formula  system  functional  remark  transition-state energy (relative to the separated reactants) [eV]  activation barrier (from the adsorbed state) [eV]  shift of the transition-state energy by the inhibitor (inhibited less uninhibited surface, each at its best site) [eV]
a-Al2O3 slab with 7.2 surface OH per nm²  reaction Mo(MeCp)(CO)2(NO) → Mo(MeCp)(CO)(NO)* + CO (Mo(MeCp)(CO)2(NO) = dicarbonyl(methylcyclopentadienyl)(nitrosyl)molybdenum) at a full inhibitor layer of aniline (bound by aniline + OH* → C6H6N* + H2O; 4.5 per nm²), less one molecule per cell,, 1.11 nm² of surface per supercell  HSE06-D3(BJ)//r2SCAN+rVV10  not checked against measurements; a higher saddle may lie on the way; from a constrained structure, not a true saddle; one patch of a glass that a learned potential made; the constraint may raise the top; the slab has a lower form; the true top may be higher  2.98  3.66  2.85